Crystal	Symmetry	System	Method	Remark	Result
MnCo	Cmcm	-	GGA-PBEsol	-	V/N 10 Å^3/atom
AgPtB	P-6m2	(2+2) SL	PET-OMat-S (machine-learned potential)	-	Debye temperature from elastic wave velocities 210.6 K
RhCo₄	I4/m	-	GGA-PBEsol	-	V/N 11 Å^3/atom
CuNi	P-3m1	4 + 4 superlattice	SOGGA	-	computed Eg 0.0 eV
MnFe₃Co₃Pt	Pmm2	(1+1) SL	PBEsol+DMFT	-	largest persistent d-electron local moment in the paramagnet 2.815 μB; max. d-shell μ_inst 3.194 μB
MoNi₃Cu₄	P-4m2	-	AM05	-	average DOS within approximately ±0.4 eV of the Fermi level 0.994 states/eV per atom; spin polarization ratio near the Fermi energy 2.64 %; largest single-site spin moment (m_max) 0.265 μB
Hf₂ZrSnS₇Te	Cm	(1+1) SL	LDA	-	average DOS within approximately ±0.4 eV of the Fermi level 0.122 states/eV per atom
CrIr3	Pm-3m	-	HSE06	-	computed Eg 0.0 eV
Ti₂W₂C₃	C2/m	-	PET-MAD-S 1.6 (machine-learned potential)	-	ΔEf -0.6 eV atom⁻¹
L21 VRu₂Si	-	-	GGA-PBEsol	not the ground state	reflectance (589 nm) 58.05 %; index of refraction at 589 nm 6.074; extinction coefficient at 589 nm 2.807; index of refraction at 193 nm 1.196
HfInN₂	P4/mmm	(3+3) SL	PET-OMat-S (machine-learned potential)	-	ΔEf -0.7 eV atom⁻¹
InCrFBr₂	P4/mmm	-	GGA-PBEsol	-	c13 24.79 GPa; c33 137.9 GPa; c44 16.94 GPa; largest single-site spin moment (m_max) 3.422 μB; isotropic Poisson ratio (VRH) 0.303; longitudinal wave velocity of the polycrystalline aggregate 3.863 km/s
ZrScCu₂Si₂	P2₁/m	(1+1) SL	r²SCAN	-	average DOS within approximately ±0.4 eV of the Fermi level 0.431 states/eV per atom
RbTlF₂	Amm2	(3+3) SL	r2SCAN+rVV10	-	ΔEf -2.4 eV atom⁻¹
TaNbS₄	P-3m1	(1+1) SL	LDA+SOC	-	average DOS within approximately ±0.4 eV of the Fermi level 0.507 states/eV per atom
Ti₂MgZnGa₂	P-3m1	(2+2) SL	r²SCAN	-	V/N 16 Å^3/atom